Calculated properties

Q: What does LAK give for the neutral point defect Hf_Sn (site 1 of 2) in HfSn3O8 (Cmmm) (24-atom supercell, elemental reference states) (remark: doubtful: it includes the strain energy of another functional's geometry)?
A: The defect formation enthalpy ΔHf is -5.69 eV.